Computed values

Crystal & Case & Method & Remark & Result \\
\hline
an isolated pair of neutral Au and Pb atoms & lowest electronic state found, head-on collision, by centre-of-mass energy & scalar-relativistic Hartree-Fock & not checked against measurements; lacks spin-orbit coupling, which matters here & closest-approach distance at 1 eV 2.200 Å; closest-approach distance at 3 eV 2.066 Å; closest-approach distance at 10 eV 1.851 Å; closest-approach distance at 30 eV 1.611 Å; closest-approach distance at 100 eV 1.331 Å \\
isolated neutral Ne–I atom pair & lowest electronic state found, head-on collision, by centre-of-mass energy & scalar-relativistic CCSD(T) & not checked against measurements & closest-approach distance at 1000 eV 0.506 Å; closest-approach distance at 3000 eV 0.3358 Å \\
an isolated pair of neutral N and O atoms & lowest electronic state found, head-on collision, by centre-of-mass energy & scalar-relativistic PBE0 & not checked against measurements & closest-approach distance at 1 eV 0.876 Å; closest-approach distance at 3 eV 0.854 Å; closest-approach distance at 10 eV 0.795 Å; closest-approach distance at 30 eV 0.696 Å; closest-approach distance at 100 eV 0.551 Å; closest-approach distance at 300 eV 0.4015 Å \\
isolated neutral Fe–Pd atom pair & lowest electronic state found, head-on collision, by centre-of-mass energy & scalar-relativistic CCSD(T) & not checked against measurements; less sure, as one determinant describes the pair poorly & closest-approach distance at 1 eV 1.768 Å; closest-approach distance at 3 eV 1.676 Å; closest-approach distance at 10 eV 1.506 Å; closest-approach distance at 30 eV 1.287 Å \\
an isolated pair of neutral K and Cd atoms & lowest electronic state found, head-on collision, by centre-of-mass energy & scalar-relativistic Hartree-Fock & not checked against measurements & closest-approach distance at 1 eV 2.766 Å; closest-approach distance at 3 eV 2.286 Å; closest-approach distance at 10 eV 1.795 Å; closest-approach distance at 30 eV 1.434 Å; closest-approach distance at 100 eV 1.090 Å; closest-approach distance at 300 eV 0.825 Å \\
isolated neutral Cr–Lu atom pair & lowest electronic state found, head-on collision, by centre-of-mass energy & scalar-relativistic MP2 & not checked against measurements; less sure, as one determinant describes the pair poorly & closest-approach distance at 1 eV 1.911 Å \\
isolated neutral Ba–Ta atom pair & lowest electronic state found, head-on collision, by centre-of-mass energy & scalar-relativistic r²SCAN & not checked against measurements & closest-approach distance at 300 eV 1.009 Å; closest-approach distance at 1000 eV 0.754 Å; closest-approach distance at 3000 eV 0.556 Å \\
an isolated pair of neutral Co and Br atoms & lowest electronic state found, head-on collision, by centre-of-mass energy & scalar-relativistic LDA & not checked against measurements & closest-approach distance at 1 eV 1.600 Å; closest-approach distance at 3 eV 1.541 Å; closest-approach distance at 10 eV 1.412 Å; closest-approach distance at 30 eV 1.230 Å; closest-approach distance at 100 eV 0.997 Å; closest-approach distance at 300 eV 0.791 Å \\
an isolated pair of neutral Li and K atoms & lowest electronic state found, head-on collision, by centre-of-mass energy & scalar-relativistic PBE0 & not checked against measurements & closest-approach distance at 1000 eV 0.2437 Å; closest-approach distance at 3000 eV 0.1282 Å \\
isolated neutral Si–Fe atom pair & lowest electronic state found, head-on collision, by centre-of-mass energy & scalar-relativistic LDA & not checked against measurements & closest-approach distance at 1 eV 1.511 Å; closest-approach distance at 3 eV 1.446 Å; closest-approach distance at 10 eV 1.301 Å; closest-approach distance at 30 eV 1.102 Å; closest-approach distance at 100 eV 0.877 Å; closest-approach distance at 300 eV 0.668 Å \\
an isolated pair of neutral Cl and Zr atoms & lowest electronic state found, head-on collision, by centre-of-mass energy & scalar-relativistic PBE0 & not checked against measurements & closest-approach distance at 1000 eV 0.540 Å; closest-approach distance at 3000 eV 0.3686 Å \\
isolated neutral N–Co atom pair & lowest electronic state found, head-on collision, by centre-of-mass energy & scalar-relativistic CCSD(T) & not checked against measurements & closest-approach distance at 1000 eV 0.3599 Å; closest-approach distance at 3000 eV 0.2235 Å \\
isolated neutral He–In atom pair & lowest electronic state found, head-on collision, by centre-of-mass energy & scalar-relativistic PBE0 & not checked against measurements & closest-approach distance at 1000 eV 0.2808 Å; closest-approach distance at 3000 eV 0.1587 Å \\
isolated neutral Tc–Te atom pair & lowest electronic state found, head-on collision, by centre-of-mass energy & scalar-relativistic MP2 & not checked against measurements & closest-approach distance at 1 eV 1.940 Å; closest-approach distance at 3 eV 1.868 Å; closest-approach distance at 10 eV 1.710 Å; closest-approach distance at 30 eV 1.501 Å; closest-approach distance at 100 eV 1.226 Å; closest-approach distance at 300 eV 0.964 Å \\
isolated neutral Be–Sb atom pair & lowest electronic state found, head-on collision, by centre-of-mass energy & scalar-relativistic CCSD(T) & not checked against measurements & closest-approach distance at 1000 eV 0.3718 Å; closest-approach distance at 3000 eV 0.2318 Å \\
an isolated pair of neutral Li and V atoms & lowest electronic state found, head-on collision, by centre-of-mass energy & scalar-relativistic CCSD(T) & not checked against measurements; less sure, as one determinant describes the pair poorly & closest-approach distance at 1 eV 1.686 Å \\
an isolated pair of neutral Mn and Au atoms & lowest electronic state found, head-on collision, by centre-of-mass energy & scalar-relativistic ωB97M-V & not checked against measurements & closest-approach distance at 1 eV 1.943 Å; closest-approach distance at 3 eV 1.831 Å; closest-approach distance at 10 eV 1.630 Å; closest-approach distance at 30 eV 1.387 Å; closest-approach distance at 100 eV 1.100 Å; closest-approach distance at 300 eV 0.869 Å \\
isolated neutral Ne–Mn atom pair & lowest electronic state found, head-on collision, by centre-of-mass energy & scalar-relativistic PBE0 & not checked against measurements & closest-approach distance at 1 eV 1.990 Å; closest-approach distance at 3 eV 1.645 Å; closest-approach distance at 10 eV 1.354 Å; closest-approach distance at 30 eV 1.099 Å; closest-approach distance at 100 eV 0.818 Å; closest-approach distance at 300 eV 0.587 Å \\
isolated neutral Si–Se atom pair & lowest electronic state found, head-on collision, by centre-of-mass energy & scalar-relativistic PBE0 & not checked against measurements & closest-approach distance at 1 eV 1.575 Å; closest-approach distance at 3 eV 1.528 Å; closest-approach distance at 10 eV 1.412 Å; closest-approach distance at 30 eV 1.227 Å; closest-approach distance at 100 eV 0.950 Å; closest-approach distance at 300 eV 0.710 Å \\
an isolated pair of neutral Pd and Hg atoms & lowest electronic state found, head-on collision, by centre-of-mass energy & scalar-relativistic ωB97M-V & not checked against measurements & closest-approach distance at 1 eV 2.140 Å; closest-approach distance at 3 eV 1.998 Å; closest-approach distance at 10 eV 1.780 Å; closest-approach distance at 30 eV 1.543 Å; closest-approach distance at 100 eV 1.258 Å; closest-approach distance at 300 eV 0.998 Å \\
isolated neutral N–Ta atom pair & lowest electronic state found, head-on collision, by centre-of-mass energy & scalar-relativistic Hartree-Fock & not checked against measurements & closest-approach distance at 300 eV 0.660 Å; closest-approach distance at 1000 eV 0.4577 Å; closest-approach distance at 3000 eV 0.3081 Å \\
isolated neutral Sn–Bi atom pair & lowest electronic state found, head-on collision, by centre-of-mass energy & scalar-relativistic r²SCAN & not checked against measurements & closest-approach distance at 300 eV 1.045 Å; closest-approach distance at 1000 eV 0.782 Å; closest-approach distance at 3000 eV 0.574 Å \\
isolated neutral Li–Kr atom pair & lowest electronic state found, head-on collision, by centre-of-mass energy & scalar-relativistic Hartree-Fock & not checked against measurements & closest-approach distance at 1000 eV 0.2917 Å; closest-approach distance at 3000 eV 0.1702 Å \\
an isolated pair of neutral P and Tl atoms & lowest electronic state found, head-on collision, by centre-of-mass energy & scalar-relativistic r²SCAN & not checked against measurements; lacks spin-orbit coupling, which matters here & closest-approach distance at 1 eV 1.921 Å; closest-approach distance at 3 eV 1.795 Å; closest-approach distance at 10 eV 1.588 Å; closest-approach distance at 30 eV 1.352 Å; closest-approach distance at 100 eV 1.074 Å \\